First-principles data

Ce1 Ni4 Si1 (Cmmm, No. 65) / DFT (PBE) / maximum first-shell bond length around cerium 3.241 Å